With MACE-MPA-0 (machine-learned potential), we obtain for Cd substituting for Al in CuAlSTe in I212121 (1 in 8) a substitutional energy of 0.70 eV. With MACE-MPA-0+D3(BJ) (machine-learned potential), we obtain for Si_Ge in Ga2Na2GeS6 in Fdd2, no. 43 (on 1 of 4 sublattice sites) a substitutional energy of -1.03 eV.